Simulation summary

crystal; system; theory; remark; stable charge state throughout the Si band gap [e]
H-containing B_Si complex near the SiO₂/Si(001) interface (model no. 2); 8.0 Å into the Si from interface 1; HSE; "one site in one model; shallow levels aren't counted"; 0.00